1. Na13Se2Sn3 (space group I4/mmm, tetragonal): DFT-r2SCAN crystallographic density D_x 2.71 g/cm^3, energy above the lowest-energy combination of other phases 73 meV/atom, cohesive energy per atom 2.10 eV/atom, DOS at the Fermi level 0.30 per eV per atom
2. InNi3S2Zn (space group R-3m, rhombohedral): phonons alone in r2SCAN, at 300 K electronic mean free path ℓ at T = 300 K calculated with r²SCAN 10.3 nm
3. CoNi2O4 (space group Cmmm, orthorhombic): DFT-r2SCAN crystallographic density D_x 6.03 g/cm^3, energy above the lowest-energy combination of other phases 87 meV/atom, cohesive energy per atom 4.78 eV/atom, DOS at the Fermi level 0.42 per eV per atom
4. ordered Ba0.5Ca0.5ZrO3 (space group R3, rhombohedral): DFT (LDA) formation energy from the elements -3.62 eV/atom